First-principles data

r2SCAN meta-GGA predicts that CaLa₂Ni₄Ga₂ (space group C2/m, no. 12) has a K0 of 81 GPa.

r2SCAN meta-GGA predicts that HfCuGa (space group P6₃mc, no. 186) has a K0 of 137 GPa.

r2SCAN meta-GGA predicts that Sr2Au3Al4Sn (space group P-4m2) has a K0 of 77 GPa.

r²SCAN+U predicts that CrPO₄ (space group Imma, no. 74) has a K0 of 121 GPa.

r2SCAN meta-GGA predicts that Ti3O3N2 (space group Cmcm) has a K0 of 198 GPa.

r2SCAN meta-GGA gives Sc4Co2Rh (space group R-3m) a K0 of 85 GPa.

r2SCAN meta-GGA predicts that Mo₂AlSi (space group P4mm, no. 99) has a K0 of 207 GPa.

r2SCAN meta-GGA predicts that Ca₂La₂Rh (space group P4/mmm, no. 123) has a K0 of 35 GPa.

r2SCAN meta-GGA predicts that PtCuZn₃ (space group C2/c, no. 15) has a K0 of 149 GPa.

r2SCAN meta-GGA gives WPd₄Ag (space group Pmmm, no. 47) a K0 of 190 GPa.

r2SCAN meta-GGA predicts that Ba₃CaMg₈ (space group R3m, no. 160) has a K0 of 24 GPa.

r²SCAN+rVV10 predicts that NaCl-type GdSb has a K0 of 63 GPa.